First-principles data

DFT (r2SCAN) gives Th2S3 [Pnma] an average Bader volume per Th atom of 22.1 Å3 and an average Bader volume per S atom of 24.4 Å3.
DFT (r2SCAN) predicts that orthorhombic calcium cobalt silicide (Ca₂Co₅Si₄) [Fmmm] has a volume of 15 A^3/atom.
DFT (r2SCAN) predicts that trigonal Ba₂SrGa₂ intermetallic [P3̄m1] has a worst-axis ρ0λ of 249 ×10⁻¹⁶ Ω m².
DFT (r2SCAN) predicts that CrAl14 [P42/mnm] has an average Bader volume per Cr atom of 16.6 Å3 and an average Bader volume per Al atom of 15.8 Å3.
r2SCAN+rVV10 predicts that NiScInTe3 [Cmcm] has a magnetic moment of 0.0 μB/atom.
DFT (r2SCAN) gives BiMgTaO5 [Pbca] an enthalpy of formation of -2.5 eV atom⁻¹.
hybrid DFT (HSE06) predicts that triclinic rubidium cobalt iron bromide (RbCoFe₂Br₈) [P1] has a calculated direct band gap of 1.49 eV.
DFT (r2SCAN) predicts that tetragonal La₂ScMg₅ intermetallic [I4/mmm] has a 400–700 nm absorption cross section per volume of a sphere in water in the small-particle limit of 22 μm²/μm³ and a 700–1350 nm absorption cross section per volume of a sphere in water in the small-particle limit of 4.8 μm²/μm³.